Computed values

wurtzite GaN [P63mc], B on Ga's site next to Cd on Ga's site, charge -1 by r2SCAN (remark: such values missed their lab check, which had only other elements) -> initial-state Ga 2p binding-energy shift from the perfect crystal (mean over 2 atoms 2.7 Å from the defect's centre) -0.34 eV, initial-state Ga 2p binding-energy shift from the perfect crystal (one atom 3.5 Å from the defect's centre) -0.23 eV, initial-state Ga 2p binding-energy shift from the perfect crystal (mean over 2 atoms 3.6 Å from the defect's centre) -0.49 eV, initial-state Ga 2p binding-energy shift from the perfect crystal (mean over 3 atoms 4.1 Å from the defect's centre) -0.20 eV, initial-state Ga 2p binding-energy shift from the perfect crystal (one atom 4.3 Å from the defect's centre) -0.51 eV, initial-state Ga 2p binding-energy shift from the perfect crystal (one atom 4.7 Å from the defect's centre) -0.23 eV
zinc-blende GaAs [F-43m], As on Ga's site next to S on As's site, charge +1 by r2SCAN (remark: such values missed their lab check, which had only other elements; one k-point can split like atoms by about 0.3 eV) -> initial-state Ga 2p binding-energy shift from the perfect crystal (mean over 3 atoms 3.0 Å from the defect's centre) 0.42 eV, initial-state Ga 2p binding-energy shift from the perfect crystal (mean over 5 atoms 4.3 Å from the defect's centre) 0.32 eV